Simulation summary

Within DFT (r2SCAN), BaLa2IrO6(O2) in P2/m (at 600 K) is found to have a median mean free path Λ of thermal energy carriers of 6.1 nm, a median group velocity of heat-carrying phonons of 2.4 km/s and a median lifetime of heat-carrying phonons of 2.5 ps.